| Compound | Symmetry | System | expt. | Method | Remark | Result |
|---|---|---|---|---|---|---|
| WMoAl₂(1 1 0) surface | P4mm, tetragonal | 4.6 Å thick film | - | r²SCAN | - | work function Φ 4.5 eV |
| half-Heusler TiPtGe | - | lutetium replacing platinum (LuPt), doped with 25% lutetium | - | PBEsol+DMFT | - | maximum long-time d-shell magnetic moment in the paramagnetic phase 0.235 Bohr magnetons; largest instantaneous d-shell moment m_inst 1.565 Bohr magnetons |
| CdAl₂SnO₆ | P3̄m1, trigonal | silver replacing cadmium (AgCd), substitution level 1/4 | - | LDA | doubtful: it includes the strain energy of another functional's geometry | ΔE_sub 2.5 eV |
| CrRh₂(101̄0) surface | P6₃/mmc, hexagonal | 9.2 Å thick film | - | MACE-MPA-0 (machine-learned potential) | - | surface formation energy 2.3 J/m² |
| CdSnGeO5 | C2/c | neutral Sn vacancy, 32-atom cell, from the pure elements | - | HSE06 | doubtful: it includes the strain energy of another functional's geometry | energy of formation 12.4 eV |
| NaNbO3 | R3c | Cd substituting for Na, 1 in 8 | - | MS-PBEl | doubtful | net spin magnetic moment per cell 0.332 Bohr magnetons; largest local spin magnetic moment μ_spin 0.084 Bohr magnetons |
| Mn₂TiS₄ | Cm, monoclinic | - | - | PBEsol | - | separation of the closest pair of atoms 2.214 Å |
| antifluorite Mg2Ge | Fm-3m | - | band gap = 0.54 eV (antifluorite, 298 K, indirect) | r²SCAN0 | - | calculated band-gap energy 1.3 eV |
| MnSn₄Te₅(1 1 0) surface | I4, tetragonal | 6.9 Å thick film | - | PBEsol+SOC | not the ground state | largest local spin magnetic moment μ_spin 4.202 Bohr magnetons; largest orbital moment magnitude on any atom 0.020 Bohr magnetons |
| dizinc stannate (Zn₂SnO₄) | Cmmm, orthorhombic | (1 1 0)-oriented surface, 9.6 Å thick film | - | SCAN+rVV10 | - | calculated band-gap energy 1.9 eV |
| Hf₂Ta₂C₃N | Pmmm, orthorhombic | - | - | HISS | - | density of states within about 0.4 eV of the Fermi energy 0.178 states/eV per atom |
| HfZr₂Ru₃Co₃Al₃ | Imm2, orthorhombic | - | - | PET-OMat-S (machine-learned potential) | - | isotropic shear modulus μ (Hill approximation) 89.26 GPa; E_Hill 229.9 GPa; maximum zone-centre vibrational frequency of the computational cell 316.3 cm-1; formation energy referenced to the F4̄3m phases of HfRuCoAl and ZrRuCoAl 0.185 meV/atom; Voigt-Reuss-Hill Poisson ratio ν_VRH 0.288; longitudinal wave speed cL in a polycrystal 5.867 km/s |
| Nb3Mo2 | I4/mmm | - | - | PBEsol | - | density of states within about 0.4 eV of the Fermi energy 0.784 states/eV per atom |
| copper indium disulfide (CuInS₂) | - | film with its surfaces parallel to the (010) planes, around 8 Å in thickness, indices relative to the ordered structure's axes, outermost S exchanged for Te | - | HISS | - | ionization potential 6.2 eV |
| LaRu₂GeSi(1 0 0) surface | I4mm, tetragonal | 6.3 Å thick film | - | PET-MAD-S 1.6 (machine-learned potential) | - | surface formation energy 2.0 J/m² |
| Ti₅Al₂N₃ | R3̄m, rhombohedral | neutral aluminum on the titanium site (AlTi) (site 2 of 3), 40-atom cell, chemical potentials of the pure elements | - | r²SCAN+rVV10 | - | energy of formation 2.1 eV |